Y2ZrO5 (P2_1/c, monoclinic) was studied in HSEsol, where its magnetic moment per atom equals 0.00 μB/atom.
Within DFT (r2SCAN), CuCrSe2 (R3m) is found to have a magnetic moment per atom of 0.00 μB/atom.
Within DFT (r2SCAN), Ti2N2F (I4/mmm, tetragonal) is found to have an intraband plasma energy at the r2SCAN level of 4.35 eV, a r2SCAN resistivity of a square wire of width 8 nm at 300 K of 38.8 μΩ-cm, a r2SCAN electron-phonon resistivity at 77 K in the Ziman approximation of 2.01 μΩ-cm, a r2SCAN Drude scattering time τ at 300 K of 6.7 fs, a temperature coefficient of the phonon-limited resistivity at 300 K in r2SCAN of 0.470 % per K and a resistivity anisotropy ρ_max/ρ_min (r2SCAN) of 2.63.
Within rev-vdW-DF2, CsAgCl4 (C2/c) is found to have a magnetic moment per atom of 0.00 μB/atom.
A (011) slab of Mg(BrO3)2·H2O (P2_1/c, monoclinic) was studied in DFT (r2SCAN), where its VBM depth below vacuum equals 7.43 eV.
Within r²SCAN+rVV10, Nb3Cu2 (I4/mmm) is found to have a bulk modulus of 177 GPa.
Within r²SCAN, from the Fermi surface, CaPdCd2 (Pnma, orthorhombic) is found to have an average plasma frequency of 4.18 eV.
BaAgP (P63/mmc) was studied in PBEsol, with HSE06's band energies, where its relative contribution of acoustic phonons to the resistivity for conduction electrons, to the nearest 5 per cent equals 10 %, its electron transport lifetime τtr equals 28 fs, its μn from full matrix elements, maximum over axes equals 120 cm²/(V s), its absolute value of the Seebeck coefficient S at n = 10¹⁸ cm⁻³ (n-type, same model) equals 470 μV K⁻¹, its m*_DOS (electrons, HSE06 bands) equals 1.08 m₀ and its basal-plane electron mobility (tetragonal, trigonal or hexagonal crystal) equals 120 cm²/(V s).
Within DFT (r2SCAN), a (100) slab of Na3Ca2Cl7 (Cmc2_1, orthorhombic) is found to have a VBM depth below vacuum of 7.36 eV.
Within HSE06+D3, RbInTe2 (I4/mcm, tetragonal) is found to have a theoretical minimum vertical gap between the valence and conduction bands of 2.21 eV, a theoretical Eg^SOC of 1.57 eV, a ρ_calc of 5.61 g/cm³ and an energy relative to competing phases of -100 meV atom⁻¹.
Within Boltzmann equation in the hybrid HSE06, with Ag's mass set to 63.5, AgZn2GaSe4 (I-42m, tetragonal) (temperature: 300, grain: 20, mass of: Ag, mass: 63.5) is found to have an orientationally averaged lattice thermal conductivity κ_lat with boundary scattering in 20 nm grains and a modified mass for one element (HSE06-BTE, T = 300 K) of 1.49 W m-1 K-1.
Within r²SCANh, PbTi2O6 (Pbcn) (remark: without LO-TO splitting) is found to have a highest phonon wavenumber at q = 0 (without LO–TO splitting) of 842 cm⁻¹.